Q: What does derived from HSE06, and from the study of self-trapping (r2SCAN+rVV10, with the carrier's self-interaction removed) give for Tl2ZnCl4 (thallium tetrachlorozincate) in #62?
A: The calculated band gap minus the self-trapped hole level depth is 2.84 eV.

Q: What does DFT-r2SCAN give for ordered Ta1.25Nb0.75C in #6?
A: The formation energy is -0.66 eV atom⁻¹.